DFT results

Within PBE+D3(BJ), Sc2Te2ClI [P3m1, no. 156] is found to have a frequency of the lowest Γ-point optical mode (negative values denote imaginary frequencies) of 24.65 1/cm. Within rev-vdW-DF2, PbSiAs2 [R3m, no. 160] is found to have a frequency of the lowest Γ-point optical mode (negative values denote imaginary frequencies) of 38.67 1/cm. Within MACE-MPA-0 (machine-learned potential), AlSc3YN5 [R3m, no. 160] is found to have a frequency of the lowest Γ-point optical mode (negative values denote imaginary frequencies) of 111.6 1/cm. Within DFT (LDA), Zn2NCl [P3m1, no. 156] (-1% (0001) biaxial strain) is found to have a frequency of the lowest Γ-point optical mode (negative values denote imaginary frequencies) of 70.23 1/cm. Within MACE-MPA-0 (machine-learned potential), Pt2PbO3 [Cmmm, no. 65] is found to have a frequency of the lowest Γ-point optical mode (negative values denote imaginary frequencies) of -286.1 1/cm. Within MEAM (force field), NiCo3Mn [R3m, no. 160] is found to have a frequency of the lowest Γ-point optical mode (negative values denote imaginary frequencies) of 83.85 1/cm. CuAgCl2 [R3m, no. 160] (at 3 gigapascals) was studied in GFN1-xTB (tight binding), where its frequency of the lowest Γ-point optical mode (negative values denote imaginary frequencies) equals 31.59 1/cm. Ta2LiKO6 [R3, no. 146] was studied in MACE-MPA-0 (machine-learned potential), where its frequency of the lowest Γ-point optical mode (negative values denote imaginary frequencies) equals 48.60 1/cm. NbTaC2 [Pmm2, no. 25] was studied in DFT (PBEsol), where its frequency of the lowest Γ-point optical mode (negative values denote imaginary frequencies) equals 109.4 1/cm. Within PBE+D3(BJ), Sb4S3Te3 [C2/m] is found to have a frequency of the lowest Γ-point optical mode (negative values denote imaginary frequencies) of -31.75 1/cm. P2Se3 [R-3m, no. 166] was studied in PBE+D3, where its frequency of the lowest Γ-point optical mode (negative values denote imaginary frequencies) equals 42.02 1/cm. L12 Ni3Ge [Pm-3m] was studied in DFT (PBEsol), where its frequency of the lowest Γ-point optical mode (negative values denote imaginary frequencies) equals 172.8 1/cm. Within DFT (PBE), Cs3Na2Br5 [I4/mmm] is found to have a frequency of the lowest Γ-point optical mode (negative values denote imaginary frequencies) of -71.39 1/cm and a direction-averaged optical dielectric constant of 2.603. TlSc2P3 [P-6m2, no. 187] was studied in MACE-MPA-0 (machine-learned potential), where its frequency of the lowest Γ-point optical mode (negative values denote imaginary frequencies) equals 58.21 1/cm. A freestanding sheet of WS2 (biaxial strain ε∥ = +1%) was studied in PET-OMat-S+D3(BJ) (machine-learned potential), where its frequency of the lowest Γ-point optical mode (negative values denote imaginary frequencies) equals 288.3 1/cm. Within rVV10, NbCrSe4 [P-6m2, no. 187] (remark: doubtful) is found to have a frequency of the lowest Γ-point optical mode (negative values denote imaginary frequencies) of 20.49 1/cm.